## free pair of neutral lanthanum and osmium atoms, collision: head-on, energy: CM frame, electronic state: lowest found
scalar-relativistic Hartree-Fock results
remark: not checked against measurements
internuclear separation at closest approach for E = 1000 eV: 0.768 Å
internuclear separation at closest approach for E = 3000 eV: 0.567 Å

## Pbcn TiO$_{2}$ (100) slab model (α-PbO$_{2}$ prototype, 4 cation layers, no substrate), Miller indices referred to a 4.5 × 5.5 × 4.9 Å cell, clean surface
r2SCAN+rVV10 results
remark: not checked against measurements; the k-mesh can miss a band edge
E$_{vac}$ − E$_{CBM}$(bulk) averaged over both faces: 5.14 eV

## gaseous HfCl3(acac)⁺, doublet, cation of: (acetylacetonato)trichlorohafnium
ωB97X-D3(BJ) results
charge on the Hf atom from Hirshfeld population analysis (HPA): 0.69 e
Hirshfeld net atomic charge on each chlorine: -0.15 e
Hirshfeld charge on the acac ligand: 0.71 e
spin population (Hirshfeld) of the hafnium atom: 0.01
spin population (Hirshfeld) of each chlorine atom: 0.00
Hirshfeld spin population on the acetylacetonato ligand: 0.98

## gas-phase dissociation GeF4(OH2)⁺ (in loosely held pieces) → GeF3(OH2)⁺ + F
ωB97M-V//ωB97X-D3(BJ) results
remark: not checked against measurements; DFT may falsely share the charge between the ion's pieces
0 K dissociation energy: 0.99 eV

## InCl$_{3}$ on the bare RuAl(110) surface, coverage 1.00 per nm², reacted: split into InCl (on Ru) and 2 × Cl (on Al and Ru), 2 In-Cl bonds opened
r2SCAN+rVV10 results
adsorbate Bader charge (all original atoms): -1.26 e
ΔΦ$_{ads}$: -0.12 eV

## aqueous-phase scission of the silicon–oxygen bond in Si(OH)$_{3}$-OSi(OH)F$_{2}$ (a molecular model for SiO$_{2}$) by HF, 3 extra explicit H2O, [etchant] = 1 M, associative pathway
ωB97M-V/SMD//B3LYP-D4 results
remark: this method missed its lab check
ΔE$_{elec}$ of the reactant complex vs. separated reactants: -52.5 kJ mol⁻¹
electronic energy of the first saddle point (Si–F bond making with 2 H transfers) relative to the separated-reactant asymptote: -30.1 kJ mol⁻¹
adduct-intermediate electronic energy measured from the reactants at infinite separation: -49.2 kJ mol⁻¹
E$_{elec}$(TS2, Si–O breaking and H transfer) − E$_{elec}$(separated reactants): -34.0 kJ mol⁻¹
E$_{el}$(product complex) − E$_{el}$(separated reactants): -68.4 kJ mol⁻¹

## gas-phase reaction YCl2(NiPr2) → YCl2 + NiPr2
PBE0-D3(BJ) results
Y-N bond length to the leaving ligand in the reactant: 2.109 Å
Wiberg-Mayer bond order to the leaving group (total): 0.89
relaxed force constant of the cleaved bond, before cleavage: 249 N/m
total Bader charge of the departing ligand in the reactant complex: -0.59 e
vertical bond dissociation energy, electronic energy only: 395 kJ mol⁻¹

## the aqueous cleavage of the Si-O bond of Si(OH)3-OH by HF with H3PO4, 3 further explicit waters, etchant at 1 mol/L, its parts already together, associative path
r2SCAN-D4/SMD//B3LYP-D4 results
remark: this method missed its lab check; in ωB97M-V/SMD it lies below a neighboring minimum, so is no barrier from that side
G$_{rel}$ of the 2nd TS (H transfer, 25 °C, reference: reactants at infinite separation): 14.3 kJ mol⁻¹

## polar orthorhombic (Pca21) ZrO$_{2}$ with Ba on 3.12% of the cation sites and compensating vacancies on 1.56% of the O sites, single-domain (111) epitaxial film at +1% in-plane biaxial strain, single Zr$_{31}$BaO$_{63}$ SQS, 1 ∥ long axis, 3 ∥ polarization defined relative to the fluorite phase
r2SCAN+rVV10 results
remark: not checked against measurements
effective d$_{33}$ of a film clamped by its substrate, along the film normal: -2.31 pm/V

## HfO$_{2}$:Ce (Pca2₁, Ce on 18.8% of cation sites), unstressed, one Hf$_{26}$Ce$_{6}$O$_{64}$ special quasi-random structure, single-domain, long axis labelled 1, positive 3 along the polarization relative to the fluorite parent phase
PBEsol results
remark: not checked against measurements
piezoelectric charge constant d33: -2.4 pm/V
piezoelectric charge constant d31: -1.5 pm/V
piezoelectric charge constant d32: -1.7 pm/V
piezoelectric charge constant d15: -1.1 pm/V
piezoelectric charge constant d24: 8.8 pm/V
thin-film piezoelectric coefficient d33,f along c, substrate-clamped: -3.51 pm/V

## CH$_{3}$* dissociation to CH$_{2}$* and H* on the Ir(111) surface at a precoverage of 7.8 CH$_{3}$ nm⁻², 1.03 nm² of surface per periodic cell
rev-vdW-DF2 results
remark: not checked against measurements; the layer rearranges into a higher form than its reference, and a lower one may exist; an adsorbed state may be short-lived
ΔE of reaction with adsorbates at infinite separation: 0.00 eV

## clean Si(001)-(2×1) apart from the reaction site, reaction I* + H* → HI(g) (recombinative desorption) at the two atoms of one dimer (Si-I and Si-H), cell cross-section 2.36 nm² parallel to the surface
HSE06-D3(BJ)//r2SCAN+rVV10 results
remark: r2SCAN+rVV10 missed its lab check on barriers; no saddle was found
activation barrier: 3.09 eV

## gaseous MoCl5(NHtBu)⁻, doublet, in loosely held pieces, anion of: (tert-butylamido)pentachloromolybdenum
ωB97X-D3(BJ) results
d$_{min}$(Mo–Cl): 2.353 Å
d(Mo–N): 1.662 Å

## Pca2₁ HfO$_{2}$ with Ce on 12.5% of cation sites, the dopants filling neighbouring cation planes one after another along b, σ = 0, Hf$_{28}$Ce$_{4}$O$_{64}$ cell, uniform +P → tetragonal → −P switching
HSE06 on r2SCAN+rVV10 geometries results
remark: not checked against measurements
polarisation switching barrier: 53.4 meV per formula unit

## substitutional defect Cu_Se in an unsupported 2H-WSe$_{2}$ sheet one monolayer thick
HSE06 results
remark: a lower bound, as the guest's own compounds aren't counted; not checked against measurements
energy of formation when neutral, tungsten-rich, taking copper from its fcc crystal: 2.54 eV
energy of formation when neutral, selenium-rich, taking copper from its fcc crystal: 3.51 eV

## solid C4H16B2N2 (SMILES C[N+]1(C)[BH2-][N+](C)(C)[BH2-]1), P$\bar{1}$ molecular crystal with 1 formula unit in the primitive unit cell
r2SCAN-D4//rev-vdW-DF2 results
remark: the same calculation in rev-vdW-DF2 missed its lab check on differences between like compounds; melting and decomposition are ignored
vapour pressure at -25 °C expressed as log₁₀(p/Pa): 1.8
vapour pressure at 25 °C expressed as log₁₀(p/Pa): 3.9
vapour pressure at 75 °C expressed as log₁₀(p/Pa): 5.4
sublimation point at 1 Torr: 255 K